* peroxide defect formed by hole self-trapping (charge state +2) in a-InGaZnO₄, in a few-Å radius around an O site at the VB edge, original nearest neighbors Ga 1.79 Å, Zn 1.90 Å, Zn 2.05 Å: HISS (remark: a learned potential made the glass; not checked against measurements, and a related check on crystals missed; a single hole may be bound too weakly; one site in one model) effective correlation energy U -0.49 eV